Y₂Ru₂Si₂C (C2/m) / DFT-r2SCAN / electrons per atom (filled shells, C 2p) 3.1 / band centre from the Fermi level (filled shells, C 2p) -4.52 eV